Relaxed structures from a DFT study of a Ge vacancy near the interface of HfO2 on Ge(001)

They can include metastable forms and reference structures, such as a clean host or a free molecule. Learned potentials proposed many of the starting structures, and made any amorphous part.

A periodic cell (Ge87H4Hf37O86, charge +2), relaxed in r2SCAN:
214
Lattice="11.3521 0 0 0 11.3521 0 -0.0988 -0.4446 27.7928" pbc="T T T"
Ge 11.1 8.817 0.437
Ge 0.424 2.454 0.469
Ge 8.207 5.514 0.535
Ge 5.911 7.943 0.506
Ge 2.715 0.056 0.622
Ge 3.363 4.997 0.594
Ge 8.775 -0.002 0.681
Ge 5.183 3.226 0.654
Ge 9.871 7.041 1.673
Ge 7.114 9.801 1.72
Ge 4.259 1.382 1.943
Ge 1.523 4.112 1.918
Ge 4.239 6.884 1.93
Ge 1.336 9.904 1.973
Ge 10.13 1.422 2.052
Ge 6.987 4.093 2.055
Ge -0.003 5.622 3.145
Ge 8.531 8.427 3.24
Ge 5.71 11.228 3.211
Ge 2.822 8.408 3.263
Ge 2.835 2.701 3.435
Ge 8.554 2.756 3.371
Ge 5.686 5.603 3.457
Ge 0.042 11.282 3.503
Ge 7.119 1.265 4.707
Ge 9.975 4.25 4.711
Ge 1.411 6.971 4.679
Ge 4.283 9.84 4.684
Ge 4.266 4.138 4.804
Ge 7.142 7.06 4.759
Ge 9.911 9.815 4.763
Ge 1.462 1.335 4.891
Ge 2.843 5.571 6.149
Ge 0.026 8.4 6.124
Ge 5.726 2.713 6.151
Ge 0.014 2.815 6.184
Ge 8.563 5.642 6.167
Ge 5.711 8.452 6.154
Ge 2.909 11.233 6.198
Ge 8.501 11.242 6.17
Ge 9.918 1.361 7.54
Ge 7.128 4.185 7.55
Ge 4.277 7.006 7.532
Ge 4.333 1.309 7.608
Ge 1.469 4.184 7.626
Ge 9.984 7.036 7.61
Ge 1.448 9.804 7.558
Ge 7.112 9.845 7.629
Ge -0.002 -0.08 8.901
Ge 2.907 2.721 9.024
Ge 8.541 2.794 8.983
Ge 0.08 5.64 9.009
Ge 5.697 5.597 8.975
Ge 2.88 8.386 8.966
Ge 5.707 -0.109 9.057
Ge 8.588 8.464 9.052
Ge 1.436 1.242 10.348
Ge 7.146 1.356 10.405
Ge 4.296 4.196 10.448
Ge 10.009 4.216 10.368
Ge 7.102 7.046 10.401
Ge 4.203 9.827 10.427
Ge 1.455 7.08 10.47
Ge 10.047 9.901 10.471
Ge 0.108 2.743 11.727
Ge 5.665 2.674 11.826
Ge 8.659 5.713 11.756
Ge 5.691 8.482 11.838
Ge 2.541 10.968 11.843
Ge 8.608 -0.006 11.864
Ge 2.805 5.576 11.874
Ge 0.348 8.744 11.94
Ge 4.059 1.215 13.099
Ge 7.427 3.987 13.061
Ge 4.332 6.927 13.23
Ge 7.076 10.017 13.19
Ge 10.072 1.46 13.299
Ge 1.362 4.152 13.264
Ge 10.125 7.171 13.279
Ge 6.117 5.58 14.22
Ge 5.48 -0.08 14.539
Ge 10.921 5.21 14.517
Ge 8.351 8.439 14.506
Ge 2.741 2.617 14.601
O 7.032 7.156 14.627
Ge 9.23 3.373 14.672
Ge 0.229 0.436 15.063
O 4.431 10.153 15.354
H 6.289 0.81 15.538
Ge 3.722 7.46 15.543
O 1.646 1.419 15.602
O 3.793 3.368 15.733
H 0.046 5.447 15.939
O 5.991 5.239 15.973
O 10.974 10.712 16.224
O 3.099 5.961 16.338
O 8.114 8.798 16.262
O 8.767 3.041 16.361
O 2.526 8.474 16.358
O 8.522 5.933 16.723
O 4.987 7.991 16.71
Hf 6.809 7.094 16.767
O 11.199 7.965 17.145
O 4.184 0.671 17.337
Hf 3.97 9.928 17.347
O 8.005 0.556 17.524
O 5.744 3.07 17.513
Hf 7.495 4.168 17.498
Hf 4.056 4.401 17.502
Hf 1.62 6.987 17.6
O 2.009 10.606 17.621
Hf 6.104 1.115 17.924
Hf 2.248 1.244 17.924
O 2.301 3.318 17.901
O 0.138 5.655 18.024
O 6.031 10.275 18.039
Hf 0.154 9.782 18.132
O 0.28 1.452 18.174
Hf 8.1 9.882 18.159
O 5.754 5.68 18.312
Hf 9.747 6.795 18.34
O 7.566 7.753 18.523
Hf 9.651 1.62 18.568
O 2.733 5.651 18.815
O 9.827 10.945 18.772
O 7.946 2.779 19.031
O 8.22 5.308 18.997
O 10.363 3.541 19.067
O 1.58 8.303 19.065
O 9.803 8.702 19.085
Hf 0.905 4.14 19.18
O 3.911 9.788 19.469
O 5.617 0.937 19.814
O 4.169 3.744 19.82
O 2.721 1.058 19.877
Hf 6.669 6.44 19.933
O 7.671 10.252 20.109
O 0.575 10.446 20.096
O 10.068 6.174 20.267
Hf 8.981 4.112 20.528
O 5.909 8.172 20.506
Hf 5.64 10.233 20.557
O 10.106 1.315 20.673
O 1.196 2.879 20.761
Hf 3.308 5.454 20.798
Hf 2.392 9.159 20.771
Hf 4.343 2.075 20.895
O 1.156 5.401 20.901
Hf 9.564 10.346 20.939
Hf 0.936 0.879 21.138
O 3.276 7.377 21.299
O 7.703 5.452 21.37
O 5.262 5.787 21.464
O 9.481 8.559 21.945
O 10.372 3.952 21.959
Hf 10.917 6.778 21.959
O 4.143 9.565 22.012
O 7.986 3.034 22.079
O 0.857 8.329 22.091
O 1.986 10.775 22.147
O 5.367 0.328 22.22
O 10.848 -0.313 22.437
O 8.331 0.153 22.362
O 3.083 1.718 22.445
Hf 5.104 7.754 22.416
O 5.252 3.086 22.486
O 2.98 4.389 22.468
Hf 0.937 3.933 22.554
O 6.699 9.2 22.733
Hf 9.544 1.839 22.752
Hf 6.655 4.483 22.813
O 0.369 1.934 23.152
Hf 3.632 -0.133 23.375
O 9.507 6.415 23.381
O 6.717 6.699 23.38
O 0.676 5.782 23.473
Hf 0.591 9.752 23.542
Hf 6.776 -0.215 23.716
Hf 8.335 8.177 23.662
Hf 3.757 3.219 23.931
O 4.554 7.47 24.335
O 2.46 9.802 24.349
O 9.567 3.375 24.438
O 10.326 8.959 24.515
O 9.417 0.963 24.644
O 1.736 3.657 24.571
O 4.892 4.714 24.622
O 5 10.43 24.649
O 6.834 1.586 24.732
O 7.366 4.548 24.732
O 3.03 1.395 24.899
O 7.982 9.895 24.866
O 0.316 -0.207 25.146
Hf 9.327 5.357 25.085
Hf 1.039 1.687 25.154
Hf 6.07 6.291 25.296
Hf 1.429 5.712 25.417
O 8.084 6.997 25.474
Hf 3.667 8.827 25.621
Hf 9.723 10.576 25.609
Hf 8.338 2.363 25.697
O 2.161 7.494 25.749
O 10.995 5.7 26.142
O 11.163 2.406 26.627
O 5.251 7.782 26.659
O 2.674 4.841 26.786
H 0.327 8.029 26.913
O 8.533 0.556 26.995
H 5.579 2.385 27.04
O 8.646 4.103 26.95
O 3.395 9.926 27.276
O 1.567 0.849 27.582
O 6.716 6.029 27.617
O 9.877 9.751 27.602

A periodic cell (Ge87H4Hf37O86, charge +2), relaxed in r2SCAN:
214
Lattice="11.3521 0 0 0 11.3521 0 -0.0988 -0.4446 27.7928" pbc="T T T"
Ge 11.042 8.83 0.405
Ge 0.445 2.444 0.46
Ge 8.156 5.499 0.527
Ge 5.864 7.945 0.507
Ge 2.7 0.021 0.628
Ge 3.348 4.982 0.615
Ge 8.712 0.031 0.665
Ge 5.162 3.21 0.67
Ge 9.837 7.031 1.647
Ge 7.085 9.798 1.713
Ge 4.232 1.363 1.949
Ge 1.514 4.09 1.936
Ge 4.211 6.874 1.941
Ge 10.108 1.431 2.021
Ge 1.302 9.877 1.958
Ge 6.961 4.082 2.067
Ge 11.321 5.608 3.129
Ge 8.505 8.416 3.225
Ge 5.684 11.212 3.212
Ge 2.785 8.389 3.262
Ge 2.82 2.683 3.45
Ge 8.536 2.745 3.366
Ge 5.663 5.596 3.462
Ge 0.011 11.276 3.475
Ge 7.099 1.251 4.699
Ge 9.953 4.239 4.704
Ge 1.382 6.95 4.673
Ge 4.252 9.824 4.677
Ge 9.89 9.804 4.746
Ge 4.25 4.124 4.809
Ge 7.124 7.051 4.754
Ge 1.432 1.314 4.884
Ge 5.711 2.698 6.147
Ge 2.818 5.554 6.143
Ge 0.003 8.389 6.111
Ge 5.686 8.44 6.143
Ge -0.011 2.801 6.176
Ge 8.543 5.631 6.16
Ge 2.882 11.217 6.19
Ge 8.48 11.227 6.159
Ge 9.895 1.345 7.532
Ge 7.113 4.17 7.544
Ge 4.257 6.99 7.521
Ge 1.427 9.786 7.55
Ge 4.312 1.293 7.596
Ge 1.449 4.164 7.618
Ge 9.967 7.022 7.6
Ge 7.091 9.829 7.616
Ge -0.021 -0.094 8.889
Ge 5.685 -0.124 9.044
Ge 2.888 2.704 9.014
Ge 8.52 2.778 8.981
Ge 0.063 5.625 8.999
Ge 5.677 5.582 8.962
Ge 2.862 8.369 8.955
Ge 8.57 8.45 9.034
Ge 1.424 1.219 10.339
Ge 7.117 1.341 10.399
Ge 4.276 4.18 10.434
Ge 9.998 4.194 10.36
Ge 7.089 7.029 10.379
Ge 4.19 9.804 10.414
Ge 1.443 7.061 10.46
Ge 10.03 9.884 10.454
Ge 0.102 2.721 11.723
Ge 8.642 5.695 11.734
Ge 8.589 -0.025 11.847
Ge 5.628 2.655 11.821
Ge 5.686 8.465 11.818
Ge 2.528 10.943 11.832
Ge 2.793 5.559 11.864
Ge 0.337 8.733 11.918
Ge 7.408 3.964 13.032
Ge 4.018 1.199 13.114
Ge 4.34 6.903 13.201
Ge 10.112 7.158 13.245
Ge 7.062 10.001 13.178
Ge 10.041 1.449 13.281
Ge 1.353 4.138 13.26
Ge 6.114 5.555 14.214
Ge 5.483 -0.075 14.524
Ge 10.909 5.206 14.491
Ge 8.343 8.415 14.478
Ge 2.707 2.609 14.634
Ge 9.216 3.374 14.645
O 7.032 7.13 14.613
Ge 0.184 0.455 15.129
O 4.416 10.171 15.332
H 6.298 0.815 15.519
Ge 3.754 7.45 15.506
O 1.563 1.49 15.687
O 3.809 3.344 15.729
H 0.02 5.438 15.918
O 5.982 5.225 15.967
O 8.148 8.772 16.236
O 8.762 3.033 16.325
O 3.138 5.952 16.306
O 2.559 8.475 16.302
O 10.853 10.98 16.463
O 8.537 5.916 16.699
O 5.009 7.986 16.681
Hf 6.822 7.075 16.759
O 11.265 8.011 17.12
Hf 4.001 9.922 17.321
O 4.215 0.675 17.362
O 8.082 0.553 17.541
O 5.783 3.051 17.506
Hf 7.528 4.157 17.506
Hf 4.097 4.388 17.485
Hf 1.677 7.01 17.564
O 2.03 10.617 17.554
Hf 6.153 1.092 17.922
O 2.305 3.296 17.885
O 0.205 5.671 17.939
O 6.072 10.286 17.882
Hf 2.319 1.23 17.978
Hf 8.129 9.886 18.116
Hf 0.18 9.81 18.178
O 5.822 5.664 18.307
Hf 9.801 6.794 18.265
O 7.576 7.749 18.5
Hf 9.68 1.621 18.616
O 0.417 1.292 18.676
O 2.796 5.636 18.777
O 10.441 3.569 18.941
O 8.001 2.769 19.019
O 8.291 5.29 18.992
O 1.663 8.285 19.043
O 9.795 8.717 18.98
O 9.802 10.975 19.019
Hf 0.974 4.199 19.16
O 3.941 9.8 19.468
O 5.675 0.906 19.815
O 4.221 3.724 19.791
O 2.818 1.072 19.917
Hf 6.739 6.453 19.927
O 7.579 10.155 20.048
O 0.726 10.358 20.063
O 10.172 6.239 20.168
Hf 9.126 4.121 20.51
O 5.901 8.154 20.517
Hf 5.606 10.224 20.611
O 10.035 1.661 20.708
O 1.226 2.921 20.756
Hf 3.38 5.442 20.779
Hf 2.387 9.15 20.783
Hf 0.854 0.908 20.92
Hf 4.42 2.078 20.911
O 1.27 5.433 20.869
Hf 9.37 10.209 21
O 7.819 5.479 21.349
O 3.306 7.356 21.309
O 5.34 5.776 21.445
O 9.385 8.447 21.93
O 10.486 4.38 21.965
Hf 10.924 6.678 21.972
O 4.097 9.552 22.044
O 8.105 3.078 22.082
O 0.806 8.351 22.099
O 1.926 10.868 22.133
O 5.368 0.305 22.239
O 10.762 -0.237 22.275
O 8.24 0.086 22.266
Hf 5.106 7.734 22.42
O 3.187 1.757 22.485
O 5.339 3.131 22.471
Hf 1.023 3.962 22.536
O 3.067 4.388 22.464
Hf 9.518 1.744 22.754
Hf 6.736 4.512 22.756
O 6.678 9.179 22.754
O 0.292 2.02 23.14
Hf 3.593 -0.116 23.368
O 6.712 6.651 23.413
O 0.814 5.826 23.471
O 9.551 6.406 23.471
Hf 0.541 9.842 23.47
Hf 8.311 8.113 23.721
Hf 6.762 -0.228 23.785
Hf 3.831 3.189 23.951
O 4.542 7.463 24.341
O 10.259 9.036 24.448
O 2.362 9.852 24.375
O 8.931 0.833 24.543
O 9.521 3.238 24.466
O 1.801 3.664 24.549
O 4.957 10.402 24.64
O 6.486 1.622 24.738
O 7.347 4.433 24.715
O 4.85 4.71 24.751
O 3.013 1.38 24.913
O 7.873 9.781 24.944
O 0.114 -0.062 25.032
Hf 1.042 1.754 25.119
Hf 9.331 5.275 25.117
Hf 6.016 6.265 25.331
Hf 1.464 5.719 25.419
O 8.074 6.892 25.511
Hf 8.057 2.413 25.61
Hf 3.639 8.848 25.602
Hf 9.608 10.591 25.596
O 2.161 7.504 25.789
O 11.007 5.651 26.113
O -0.084 2.486 26.627
O 5.216 7.781 26.656
O 2.654 4.833 26.817
O 8.571 4.067 26.943
H 0.245 8.045 26.868
O 8.433 0.588 26.983
H 5.565 2.372 27.055
O 3.412 9.912 27.285
O 1.522 0.772 27.586
O 6.649 6.007 27.625
O 9.817 9.776 27.579

A periodic cell (Ge87H4Hf37O86, charge +3, net moment 1 μB), relaxed in r2SCAN:
214
Lattice="11.3521 0 0 0 11.3521 0 -0.0988 -0.4446 27.7928" pbc="T T T"
Ge 11.094 8.829 0.42
Ge 0.433 2.459 0.465
Ge 8.21 5.517 0.533
Ge 5.913 7.947 0.504
Ge 2.721 0.056 0.619
Ge 5.187 3.23 0.648
Ge 3.369 5.001 0.587
Ge 8.765 0.013 0.673
Ge 9.874 7.049 1.661
Ge 7.114 9.809 1.713
Ge 4.261 1.388 1.938
Ge 1.528 4.117 1.913
Ge 4.239 6.889 1.927
Ge 10.13 1.431 2.042
Ge 1.332 9.908 1.964
Ge 6.988 4.099 2.052
Ge -0.002 5.627 3.134
Ge 8.532 8.432 3.231
Ge 5.712 11.233 3.206
Ge 2.82 8.414 3.253
Ge 2.839 2.708 3.431
Ge 8.555 2.763 3.365
Ge 5.685 5.608 3.454
Ge 0.04 11.289 3.494
Ge 7.122 1.27 4.697
Ge 9.978 4.255 4.7
Ge 1.412 6.975 4.667
Ge 7.145 7.064 4.749
Ge 4.283 9.843 4.673
Ge 4.268 4.142 4.799
Ge 9.912 9.818 4.75
Ge 1.465 1.338 4.88
Ge 5.729 2.716 6.148
Ge 2.842 5.579 6.144
Ge 0.027 8.404 6.118
Ge 5.71 8.457 6.149
Ge 0.015 2.821 6.178
Ge 8.566 5.646 6.163
Ge 2.91 11.234 6.193
Ge 8.504 11.248 6.165
Ge 9.927 1.361 7.528
Ge 7.133 4.187 7.54
Ge 4.28 7.01 7.523
Ge 1.449 9.805 7.547
Ge 4.334 1.311 7.597
Ge 1.471 4.187 7.614
Ge 9.986 7.039 7.6
Ge 7.116 9.848 7.615
Ge 0.002 -0.08 8.904
Ge 2.909 2.728 9.023
Ge 8.546 2.794 8.979
Ge 0.079 5.642 9.015
Ge 5.702 5.601 8.971
Ge 2.879 8.388 8.967
Ge 5.709 -0.103 9.059
Ge 8.589 8.47 9.053
Ge 1.449 1.241 10.339
Ge 7.161 1.352 10.398
Ge 4.301 4.199 10.438
Ge 10.015 4.206 10.363
Ge 7.109 7.046 10.391
Ge 4.21 9.828 10.416
Ge 1.454 7.08 10.467
Ge 10.057 9.892 10.467
Ge 0.114 2.732 11.735
Ge 5.678 2.679 11.824
Ge 8.662 5.711 11.757
Ge 5.691 8.477 11.845
Ge 8.619 -0.009 11.874
Ge 2.815 5.578 11.881
Ge 2.55 10.97 11.854
Ge 0.352 8.741 11.958
Ge 4.077 1.212 13.074
Ge 7.427 3.993 13.056
Ge 4.328 6.934 13.242
Ge 7.074 10.017 13.177
Ge 10.083 1.452 13.318
Ge 1.368 4.151 13.251
Ge 10.134 7.161 13.265
Ge 6.116 5.583 14.222
Ge 10.917 5.197 14.53
Ge 8.353 8.434 14.519
Ge 5.482 -0.078 14.559
Ge 2.75 2.603 14.614
O 7.039 7.154 14.621
Ge 9.216 3.369 14.667
Ge 0.215 0.444 15.097
O 4.423 10.158 15.347
H 6.3 0.811 15.545
O 1.664 1.398 15.593
Ge 3.721 7.454 15.556
O 3.788 3.37 15.736
O 5.991 5.236 15.968
H 0.045 5.433 15.951
O 10.973 10.673 16.21
O 8.747 3.039 16.347
O 3.1 5.956 16.347
O 8.115 8.796 16.262
O 2.53 8.473 16.366
O 8.523 5.931 16.72
O 4.996 7.998 16.7
Hf 6.81 7.087 16.774
O 11.202 7.961 17.148
O 4.18 0.673 17.34
Hf 3.972 9.931 17.362
O 8.008 0.554 17.529
O 5.737 3.067 17.513
Hf 7.489 4.162 17.502
Hf 4.051 4.394 17.525
Hf 1.619 6.989 17.608
O 2.009 10.601 17.629
Hf 6.106 1.113 17.936
Hf 2.242 1.238 17.935
O 2.292 3.313 17.909
O 0.138 5.65 18.015
O 6.03 10.278 18.026
O 0.26 1.433 18.104
Hf 0.153 9.778 18.146
Hf 8.099 9.878 18.168
O 5.756 5.678 18.309
Hf 9.748 6.789 18.341
O 7.562 7.751 18.524
Hf 9.654 1.612 18.575
O 2.731 5.65 18.822
O 9.825 10.938 18.783
O 7.942 2.776 19.026
O 8.219 5.306 18.996
O 10.366 3.532 19.069
O 1.573 8.301 19.076
O 9.801 8.694 19.083
Hf 0.902 4.148 19.19
O 3.913 9.784 19.475
O 5.612 0.93 19.821
O 4.168 3.741 19.813
O 2.712 1.053 19.882
Hf 6.668 6.437 19.938
O 7.666 10.246 20.112
O 0.579 10.451 20.104
O 10.072 6.167 20.267
Hf 8.981 4.11 20.529
O 5.904 8.166 20.51
Hf 5.64 10.228 20.576
O 10.113 1.311 20.674
O 1.194 2.876 20.761
Hf 3.309 5.453 20.805
Hf 2.389 9.157 20.783
Hf 4.338 2.073 20.897
O 1.156 5.403 20.908
Hf 9.557 10.351 20.951
Hf 0.941 0.878 21.163
O 3.274 7.374 21.308
O 7.704 5.45 21.373
O 5.263 5.783 21.466
O 9.479 8.559 21.949
O 10.372 3.944 21.959
Hf 10.915 6.781 21.961
O 4.139 9.559 22.023
O 7.985 3.031 22.079
O 0.856 8.331 22.102
O 5.363 0.325 22.227
O 1.985 10.769 22.162
O 10.845 -0.312 22.448
O 8.326 0.151 22.355
O 3.077 1.713 22.447
Hf 5.103 7.75 22.422
O 5.25 3.085 22.478
O 2.98 4.384 22.468
Hf 0.937 3.934 22.557
O 6.695 9.199 22.729
Hf 9.546 1.843 22.752
Hf 6.654 4.478 22.815
O 0.369 1.935 23.159
Hf 3.631 -0.134 23.385
O 9.505 6.416 23.382
O 6.717 6.692 23.386
O 0.67 5.78 23.477
Hf 0.586 9.752 23.556
Hf 6.776 -0.211 23.72
Hf 8.333 8.176 23.665
Hf 3.763 3.216 23.931
O 4.552 7.464 24.341
O 9.57 3.374 24.438
O 2.451 9.816 24.373
O 10.317 8.966 24.523
O 9.367 0.967 24.636
O 1.743 3.659 24.571
O 4.902 4.711 24.614
O 6.788 1.596 24.726
O 7.372 4.528 24.741
O 4.999 10.42 24.653
O 3.039 1.397 24.905
O 7.969 9.889 24.87
O 0.295 -0.189 25.147
Hf 9.336 5.356 25.085
Hf 1.05 1.693 25.158
Hf 6.071 6.287 25.299
Hf 1.43 5.715 25.417
O 8.084 6.987 25.477
Hf 3.67 8.828 25.622
Hf 9.706 10.591 25.605
Hf 8.297 2.388 25.675
O 2.157 7.498 25.751
O 10.998 5.703 26.148
O 11.185 2.425 26.627
O 5.255 7.781 26.658
O 2.687 4.846 26.78
H 0.325 8.044 26.898
O 8.515 0.57 26.992
H 5.585 2.386 27.036
O 8.648 4.103 26.955
O 3.41 9.916 27.291
O 1.572 0.847 27.582
O 6.715 6.029 27.625
O 9.868 9.763 27.601

A periodic cell (Ge87H4Hf37O86, charge +4), relaxed in r2SCAN:
214
Lattice="11.3521 0 0 0 11.3521 0 -0.0988 -0.4446 27.7928" pbc="T T T"
Ge 11.074 8.816 0.413
Ge 0.402 2.452 0.459
Ge 8.166 5.515 0.536
Ge 5.872 7.954 0.506
Ge 2.691 0.048 0.623
Ge 5.154 3.219 0.646
Ge 3.333 4.984 0.613
Ge 8.743 0.005 0.678
Ge 9.847 7.037 1.65
Ge 7.09 9.801 1.71
Ge 4.233 1.379 1.941
Ge 1.497 4.094 1.931
Ge 4.21 6.881 1.93
Ge 10.104 1.426 2.044
Ge 1.31 9.89 1.962
Ge 6.952 4.087 2.051
Ge 11.32 5.613 3.129
Ge 8.507 8.42 3.222
Ge 5.688 11.223 3.201
Ge 2.793 8.402 3.254
Ge 2.812 2.689 3.441
Ge 8.524 2.755 3.36
Ge 5.656 5.601 3.452
Ge 0.015 11.281 3.487
Ge 7.101 1.257 4.688
Ge 9.953 4.24 4.69
Ge 1.388 6.956 4.656
Ge 7.128 7.047 4.738
Ge 4.265 9.827 4.661
Ge 9.892 9.801 4.736
Ge 4.247 4.127 4.794
Ge 1.444 1.314 4.88
Ge 5.708 2.702 6.144
Ge 2.818 5.569 6.137
Ge 0.007 8.39 6.109
Ge 5.689 8.443 6.139
Ge -0.009 2.808 6.173
Ge 8.546 5.631 6.158
Ge 2.893 11.213 6.19
Ge 8.485 11.239 6.157
Ge 9.916 1.338 7.517
Ge 7.12 4.167 7.526
Ge 4.265 6.993 7.506
Ge 1.435 9.783 7.533
Ge 4.318 1.291 7.582
Ge 1.457 4.164 7.599
Ge 9.975 7.018 7.583
Ge 7.106 9.828 7.594
Ge -0.005 -0.099 8.898
Ge 2.893 2.71 9.015
Ge 8.53 2.775 8.972
Ge 0.065 5.625 9.014
Ge 5.688 5.586 8.955
Ge 2.863 8.37 8.962
Ge 8.578 8.457 9.036
Ge 5.694 -0.119 9.051
Ge 1.457 1.207 10.327
Ge 10.015 4.167 10.348
Ge 7.15 1.327 10.384
Ge 4.29 4.182 10.41
Ge 7.109 7.024 10.358
Ge 4.207 9.807 10.399
Ge 10.06 9.857 10.446
Ge 1.446 7.055 10.458
Ge 0.118 2.695 11.733
Ge 8.655 5.689 11.73
Ge 5.655 2.661 11.812
Ge 5.691 8.453 11.827
Ge 8.619 -0.038 11.854
Ge 2.82 5.556 11.876
Ge 2.549 10.942 11.866
Ge 0.35 8.72 11.961
Ge 7.416 3.97 13.008
Ge 4.058 1.201 13.067
Ge 7.066 10 13.142
Ge 1.368 4.13 13.231
Ge 4.349 6.905 13.217
Ge 10.135 7.133 13.221
Ge 10.069 1.422 13.308
Ge 6.13 5.554 14.216
Ge 10.904 5.175 14.514
Ge 8.348 8.41 14.502
Ge 5.511 -0.055 14.554
Ge 9.194 3.359 14.622
O 7.056 7.122 14.594
Ge 2.726 2.59 14.666
Ge 0.178 0.468 15.18
O 4.421 10.195 15.302
H 6.351 0.822 15.527
Ge 3.772 7.444 15.519
O 1.583 1.48 15.689
O 3.822 3.369 15.711
H 0.036 5.388 15.938
O 6.01 5.214 15.957
O 8.141 8.78 16.231
O 8.71 3.031 16.28
O 3.17 5.948 16.317
O 2.592 8.476 16.315
O 10.855 10.957 16.483
O 5.05 8.015 16.638
O 8.56 5.92 16.679
Hf 6.834 7.07 16.77
O -0.034 7.972 17.074
Hf 4.02 9.937 17.325
O 4.24 0.687 17.368
O 5.776 3.048 17.509
Hf 7.519 4.147 17.504
Hf 4.106 4.382 17.523
O 2.046 10.622 17.535
O 8.122 0.54 17.584
Hf 1.697 6.998 17.568
O 2.333 3.276 17.891
O 0.23 5.635 17.921
O 6.08 10.304 17.888
Hf 6.186 1.097 17.967
Hf 2.345 1.213 18.032
Hf 9.832 6.755 18.224
Hf 0.2 9.775 18.195
Hf 8.151 9.875 18.162
O 5.816 5.669 18.294
O 7.542 7.765 18.503
O 0.424 1.32 18.68
Hf 9.695 1.596 18.682
O 2.804 5.619 18.789
O 9.8 8.689 18.841
O 7.99 2.762 19.007
O 10.428 3.566 18.959
O 8.277 5.302 18.975
O 1.646 8.271 19.05
O 9.825 10.947 19.113
Hf 0.975 4.165 19.167
O 3.94 9.787 19.447
O 5.674 0.917 19.845
O 4.237 3.727 19.822
Hf 6.727 6.466 19.93
O 2.845 1.071 19.954
O 0.814 10.387 20.032
O 7.562 10.193 20.078
O 10.169 6.25 20.154
Hf 9.106 4.152 20.504
O 5.907 8.17 20.532
Hf 5.58 10.234 20.609
O 10.029 1.635 20.748
O 1.225 2.912 20.774
Hf 3.371 5.443 20.794
Hf 2.393 9.151 20.784
O 1.257 5.422 20.866
Hf 0.868 0.9 20.956
Hf 4.433 2.091 20.966
Hf 9.305 10.316 21.111
O 7.821 5.521 21.347
O 3.311 7.356 21.311
O 5.337 5.779 21.449
O 9.38 8.512 21.937
O 10.469 4.359 21.958
Hf 10.917 6.691 21.959
O 4.106 9.567 22.036
O 8.081 3.116 22.062
O 0.812 8.338 22.067
O 1.935 10.861 22.144
O 10.802 -0.245 22.296
O 5.341 0.331 22.261
O 8.241 0.172 22.387
Hf 5.099 7.741 22.423
O 3.157 1.778 22.505
Hf 1.008 3.971 22.547
O 3.048 4.416 22.493
O 5.327 3.146 22.55
Hf 9.52 1.838 22.791
Hf 6.744 4.538 22.766
O 6.679 9.204 22.776
O 0.294 2.025 23.157
Hf 3.569 -0.099 23.383
O 6.7 6.684 23.407
O 0.783 5.837 23.474
O 9.532 6.442 23.451
Hf 0.561 9.807 23.467
Hf 8.309 8.153 23.729
Hf 6.693 -0.244 23.818
Hf 3.787 3.232 23.987
O 4.53 7.473 24.344
O 2.4 9.787 24.33
O 9.511 3.354 24.436
O 10.283 9.02 24.457
O 9.295 0.937 24.644
O 1.757 3.675 24.572
O 7.322 4.535 24.725
O 4.938 10.436 24.674
O 6.722 1.582 24.786
O 4.794 4.726 24.837
O 2.99 1.391 24.928
O 7.935 9.875 24.932
O 0.259 -0.154 25.075
Hf 1.01 1.735 25.121
Hf 9.3 5.346 25.113
Hf 6.011 6.276 25.324
Hf 1.426 5.721 25.426
O 8.064 6.974 25.515
Hf 3.619 8.828 25.617
Hf 9.702 10.586 25.612
Hf 8.249 2.371 25.696
O 2.147 7.495 25.83
O 10.979 5.689 26.131
O 11.151 2.417 26.625
O 5.218 7.796 26.666
O 2.581 4.81 26.842
H 0.304 8.038 26.888
O 8.495 0.574 27.012
H 5.553 2.364 27.039
O 8.598 4.094 26.96
O 3.381 9.929 27.284
O 1.516 0.815 27.606
O 6.669 6.029 27.64
O 9.856 9.761 27.607
